First-principles data

SCAN+rVV10 predicts that monoclinic Al6Cu (C2/m, monoclinic) has a computed band gap of 0.0 eV.
PBEsol gives rhombohedral In3Co4Mn (R-3m, rhombohedral) (+1.5% (0001) biaxial strain) a density of states within about 0.2 eV of the Fermi level of 0.752 states/eV per atom, a spin polarisation near the Fermi level of 12.81 %, a largest spin moment on one atom of 3.236 μB, an energy relative to the unstrained cell of 6.045 meV/atom and a mean in-plane stress, positive in tension of 4.642 GPa.
PBEsol predicts that tetragonal Al6Tl4TiHf (I-42m, tetragonal) has a volume of 20 Å³/atom.
r²SCAN predicts that Sr4GeSeI2 (P2/m) has a median energy of the optical transitions of 3.445 eV.
r²SCAN predicts that tetragonal CuLu2O4 (I4/mmm, tetragonal) has an energy of formation of -2.9 eV/atom.
r²SCAN gives monoclinic Ni2La2O5 (C2/c, monoclinic) a volume of 13 Å³/atom.
optPBE-vdW predicts that rhombohedral Mo3Cr3Si2 (R-3, rhombohedral) (+2% uniaxial deformation along [1-100]) has a density of states within about 0.4 eV of the Fermi level of 0.645 states/eV per atom.
r²SCAN predicts that monoclinic HgCu2SiSeS2Te (Cm, monoclinic) (+3% uniaxial deformation along [001]) has an energy relative to the unstrained cell of 3.872 meV/atom and a uniaxial stress, positive in tension of 1.881 GPa.